Calculated properties

We ran DFT (LDA) on Y7ScO4 (C2, No. 5) (remark: doubtful: it includes the strain energy of another functional's geometry) and found that its mixing enthalpy with respect to I41/amd Sc2O and I41/amd Y2O is 15.44 meV per atom.